{"formula": "the gas-phase protolysis TaF3I2 + HI → TaF2I3 + HF", "xc": "ωB97X-D3(BJ)", "Ta–F bond distance (reacting bond, first reactant) [Å]": 1.88, "first-reactant Mayer bond order for the Ta–F bond that undergoes reaction": 1.06, "Ta Hirshfeld charge (first reactant) [e]": 0.70, "reacting H-I bond distance in reactant 2 [Å]": 1.61, "BO_Mayer(H–I) of the reacting bond in reactant 2": 0.99}